Simulation summary

## substrate-free Hf0.5Zr0.5O2 film with a thickness of 3 cation layers, cut parallel to the (101) plane of the polar Pca21 crystal, adsorbate-free, polar axis c, Hf and Zr ordered in alternate layers, +/− faces defined by the as-cleaved polarization
PBEsol on r2SCAN+rVV10 geometries results
remark: not checked against measurements
energy of the crystal that it was cut from relative to the bulk monoclinic (P21/c) phase: 55.2 meV per cation